Computed values

We ran RPBE//rev-vdW-DF2 on adsorbed NH + adsorbed O → adsorbed OH + adsorbed N over Rh(100) and found that its activation energy relative to the separately adsorbed reactants is 0.97 eV.
When TiF4_ads + H_ads → TiF3_ads + HF_ads on mixed Si/Ti-terminated C54-TiSi2(131) (a < b < c) is calculated with optB88-vdW//rev-vdW-DF2 (remark: the same calculation in rev-vdW-DF2 missed its lab check; the saddle is only one stage's, and another may be higher; DFT didn't follow the whole path), the activation energy relative to the separately adsorbed reactants is 1.25 eV.